CrCoP in Pnma, (112) surface by r2SCAN meta-GGA → surface energy per unit area 1.8 J/m²
RbZn4As3(102) surface in P4/mmm, #123 by r2SCAN meta-GGA → surface energy per unit area 0.3 J/m²
K2ZnGe2O6(110) surface in C222_1, #20 by r2SCAN meta-GGA → surface energy per unit area 0.6 J/m²
beta-Ta in P42/mnm, (100) surface by r2SCAN meta-GGA → surface energy per unit area 2.9 J/m²; vs measured: Ta (bcc, Im-3m): mean surface energy 2.9 J/m² (value for 0 K)
MgCo7Si16(111) surface in Fm-3m, #225, spin polarization neglected by r2SCAN meta-GGA → surface energy per unit area 1.2 J/m²
La2Zn5Al in Cmcm, (010) surface by r2SCAN+rVV10 → surface energy per unit area 1.3 J/m²
6H-BaFeO3 in P63/mmc, (10-12) surface by r2SCAN meta-GGA → surface energy per unit area 1.1 J/m²
GdPd3(221) surface in Pm-3m, #221 by r2SCAN meta-GGA → surface energy per unit area 1.6 J/m²
TiTaTc2 in Fm-3m, (211) surface by r2SCAN meta-GGA → surface energy per unit area 3.1 J/m²
ordered Cd0.8Zn0.2Te(121) surface in I-4, #82 by r2SCAN meta-GGA → surface energy per unit area 0.4 J/m²
β-TiCu4(010) surface by r2SCAN meta-GGA → surface energy per unit area 1.8 J/m²
PbBi2O6(110) surface in P4_2/mnm, #136 by r2SCAN meta-GGA → surface energy per unit area 0.4 J/m²
half-Heusler MgAuSn(100) surface by r2SCAN meta-GGA → surface energy per unit area 1.0 J/m²
Sr2Mg2Al15 in R-3m, (10-11) surface by r2SCAN meta-GGA → surface energy per unit area 0.8 J/m²
FeGa2(PO4)3(101) surface in C2, #5 by r2SCAN+U → surface energy per unit area 1.2 J/m²
tetragonal beryllium sulphate(112) surface by r2SCAN meta-GGA → surface energy per unit area 0.6 J/m²